When the H–In complex (H_i–In_Hf) in monoclinic hafnium(IV) oxide (P21/c, No. 14) (net spin 1 μB at charge +1 and 0 μB at charge 0) is calculated with HISS (remark: the host also self-traps holes; such values missed their lab check), the vertical excitation energy from the VBM to the defect level, initial charge state +1 is 2.50 eV.